Calculated properties

According to r2SCAN, a defect pair of N in an interstitial position and a missing vanadium atom in vanadium trialuminide (Al3V) in I4/mmm, No. 139 (tetragonal D0_22-ordered, space group I4/mmm (No. 139)) (remark: not checked against measurements) has a formation energy relative to that of N's most stable site (extreme Al-rich limit, where a native defect costs no energy) of 0.00 eV, a formation energy relative to that of N's most stable site (extreme V-rich limit, where a native defect costs no energy) of 1.59 eV and a formation energy relative to that of N's most stable site (chemical potentials midway between their two extremes) of 0.39 eV.